{"compound": "tetragonal NdTe2 (neodymium ditelluride)", "space_group": "P4/nmm, No. 129", "method": "r2SCAN+rVV10", "remark": "4f moments left out", "magnetic moment per atom [Bohr magnetons per atom]": 0.00}
{"compound": "triclinic Cu1 O8 P2 Sr1 Zn1", "space_group": "P-1, No. 2", "method": "r2SCAN+U+rVV10", "remark": "the magnetic order is undecided", "magnetic moment per atom [Bohr magnetons per atom]": 0.00}
{"compound": "GaTi8N4", "space_group": "I4/m", "method": "r²SCAN", "magnetic moment per atom [Bohr magnetons per atom]": 0.00}
{"compound": "YPt2In", "space_group": "Fm-3m", "method": "r2SCAN+rVV10", "magnetic moment per atom [Bohr magnetons per atom]": 0.00}
{"compound": "CuAlSeS", "space_group": "Pmm2", "method": "r2SCAN+rVV10", "magnetic moment per atom [Bohr magnetons per atom]": 0.00}
{"compound": "Nd2Th3", "space_group": "R-3m", "method": "r²SCAN", "remark": "4f moments left out", "magnetic moment per atom [Bohr magnetons per atom]": 0.00}
{"compound": "hexagonal As2 Fe1 Sc6", "space_group": "P-62m, No. 189", "method": "GGA-PBEsol", "magnetic moment per atom [Bohr magnetons per atom]": 0.00}
{"compound": "monoclinic Cd1 Cu2 Se3 Sn1 Te1", "space_group": "Cm, No. 8", "method": "HSEsol", "magnetic moment per atom [Bohr magnetons per atom]": 0.00}
{"compound": "LaZn2PN4", "space_group": "I-42m", "method": "r2SCAN+rVV10", "magnetic moment per atom [Bohr magnetons per atom]": 0.00}
{"compound": "Ni7B3", "space_group": "P63mc", "method": "r²SCAN", "magnetic moment per atom [Bohr magnetons per atom]": 0.00}
{"compound": "G-phase Ta6Fe16Si7", "method": "r²SCAN", "magnetic moment per atom [Bohr magnetons per atom]": 0.00}
{"compound": "rhombohedral Co2 Ni1 Ta1", "space_group": "R-3m, No. 166", "method": "r²SCAN", "remark": "the magnetic order is undecided", "magnetic moment per atom [Bohr magnetons per atom]": 0.24}
{"compound": "Mn2GeO4", "space_group": "Pnma", "method": "r2SCAN+U", "magnetic moment per atom [Bohr magnetons per atom]": 0.00}
{"compound": "P4O7Se", "space_group": "P-1", "method": "r2SCAN+D4", "magnetic moment per atom [Bohr magnetons per atom]": 0.00}
{"compound": "triclinic CuSb2F12 (copper(II) hexafluoroantimonate)", "space_group": "P-1, No. 2", "method": "r2SCAN+rVV10", "remark": "the magnetic order is undecided", "magnetic moment per atom [Bohr magnetons per atom]": 0.07}
{"compound": "rhombohedral Cu3 Fe2 Mg1 O8", "space_group": "R-3m, No. 166", "method": "r2SCAN+U", "magnetic moment per atom [Bohr magnetons per atom]": 0.36}